DFT results

| compound | space group | case | theory | E_surf [J/m2] |
|---|---|---|---|---|
| SSeTe2Zn4(010) surface | #8 | 8.3 Å thick film | DFT-PBE | 0.24 |
| Cu2Mg2SbSn(100) surface | #31 | 8.7 Å thick film | PET-OMat-S (machine-learned potential) | 0.81 |